Calculated properties

At the vdW-DF2 level, CH2 adsorbed on bare Co(0001) (coverage 1.19 per nm², intact) shows a d_min(C_ads-Co_surf) of 2.00 angstrom.
At the rev-vdW-DF2 level, SiCl4 adsorbed on a bare NiSi(010) slab, Pnma convention with the shortest lattice constant along b (non-dissociative adsorption, θ = 0.89 nm⁻²) (remark: may include a relaxation of the slab itself; the thin slab distorts; the surface is metastable, as it has a lower form; at best metastable, as a reacted form is lower in r2SCAN+rVV10) shows a d_min(Cl_ads-Ni_surf) of 2.35 angstrom.
At the rev-vdW-DF2//r2SCAN+rVV10 level, the ligand transfer F* + SiCl4 → Cl* + SiFCl3, which hands Cl to a top Si atom (originally bonded to 3 O and 1 F) on α-cristobalite SiO2(101) with an F coverage of 4.9 nm⁻² (1.63 nm² supercell) (remark: not checked against measurements) shows an E_ads before reaction (negative = bound) of -0.30 eV, a reaction energy from the separated reactants to the separated products of 0.00 eV, a reaction energy to the adsorbed products, referenced to the separated reactants, excluding desorption of -0.32 eV and an E_des(product) of 0.32 eV.
At the r²SCAN level, tetragonal (P42/nmc) HfO2 with Ce on 6.25% of the cation sites (clamped to the polar phase's (111) plane at +2% biaxial strain, in its own lowest orientation, one quasi-random Hf30Ce2O64 cell) (remark: the same calculation in r2SCAN+rVV10 missed its lab check; the tetragonal cell is distorted, and is tetragonal only on average) shows a mean static dielectric constant at fixed strain of 25.3, an out-of-plane static permittivity at fixed strain, fourfold axis about 55° from the film normal of 24.8, a smallest principal value of εr^S (static) of 19.3, an ε2^S (static, ε1^S ≤ ε2^S ≤ ε3^S, principal values) of 27.5 and a maximum principal static dielectric constant, strain-clamped of 29.2.